DFT results

Crystal	Case	Theory	Remark	Quadrupole coupling C_Q of ¹⁷O [MHz]
amorphous In-Ga-Zn oxide (In:Ga:Zn = 3:1:1)	O atom (bonded to 2 In and 2 Zn at 1.99 to 2.14 Å), defect-free, quenched sample 7	HSE06 on r²SCAN geometries	such values missed their lab check; a learned potential made the glass; the sign means little, as η is near 1	-2.57
amorphous In-Ga mixed oxide with a molar In-to-Ga ratio of 1:5	O atom (bonded to 3 Ga; to 1 In and 3 Ga without the defect; 3.42 Å from the defect) at an O vacancy with two H 4.2 and 7.2 Å away (charge +2; as one H on metal and a hydroxyl; the missing O was bonded to 3 Ga; the metals nearest to the vacant site are Ga at 1.9 Å, Ga at 2.2 Å, Ga at 2.3 Å, Ga at 3.0 Å and Ga at 3.0 Å)	HSE06 on r²SCAN geometries	such values missed their lab check; a learned potential made the glass	5.09
amorphous multicomponent oxide with In, Ga and Zn cations in a mole ratio of 1:3:6	O atom (bonded to 1 In, 1 Ga and 2 Zn; 3.37 Å from the defect) at interstitial H (charge +1; as a hydroxyl; nearest metals Ga at 2.4 Å, Zn at 2.6 Å, Zn at 2.6 Å, Ga at 2.8 Å and Zn at 3.1 Å)	LAK on r²SCAN geometries	such values missed their lab check; a learned potential made the glass	1.65
amorphous In-Ga-Zn oxide (In:Ga:Zn = 2:1:3)	O atom (bonded to 4 Zn; 3.16 Å from the defect) at an O vacancy (charge 0; the missing O was bonded to 1 In and 3 Zn; nearest metals In at 1.4 Å, Zn at 1.9 Å, Zn at 2.0 Å, Zn at 2.2 Å and Zn at 3.2 Å)	LAK on r²SCAN geometries	such values missed their lab check; a learned potential made the glass	2.13
amorphous In-Ga mixed oxide with a molar In-to-Ga ratio of 3:1	O atom (bonded to 3 In and 1 Ga; 2.45 Å from the defect) at an O vacancy (charge +2; the missing O was bonded to 2 In and 2 Ga; nearest metals Ga at 2.0 Å, Ga at 2.1 Å, In at 2.6 Å, In at 2.7 Å and In at 3.6 Å)	HSE06 on r²SCAN geometries	such values missed their lab check; a learned potential made the glass	3.03
amorphous In-Ga oxide (In:Ga = 1:1)	O atom (bonded to 1 In and 2 Ga at 1.83 to 2.11 Å), defect-free, quenched sample 6	HSE06 on r²SCAN geometries	such values missed their lab check; a learned potential made the glass	5.53
amorphous Ga-Zn oxide (Ga:Zn = 1:2)	O atom (bonded to 1 Ga and 2 Zn; to 1 Ga and 3 Zn without the defect; 3.77 Å from the defect) at an O vacancy with one H 3.8 Å away (charge -1; as H on metal; the missing O was bonded to 2 Ga and 1 Zn; the metals nearest to the vacant site are Zn at 1.7 Å, Ga at 1.8 Å, Zn at 2.1 Å, Zn at 2.4 Å and Zn at 2.8 Å)	LAK on r²SCAN geometries	such values missed their lab check; a learned potential made the glass; metals trap two of the electrons, and in HSE06 such forms are almost never as stable as charge +1	3.41
amorphous In-Ga-Zn oxide (In:Ga:Zn = 5:1:6)	O atom (bonded to 2 In and 2 Zn; 2.70 Å from the defect) at interstitial H (charge -1; as H on metal; nearest metals Zn at 1.6 Å, Zn at 1.7 Å, In at 3.1 Å, In at 3.4 Å and Zn at 3.4 Å)	HSE06 on r²SCAN geometries	such values missed their lab check; a learned potential made the glass; usually not the lowest form at this charge; includes a lasting rearrangement of the glass	4.81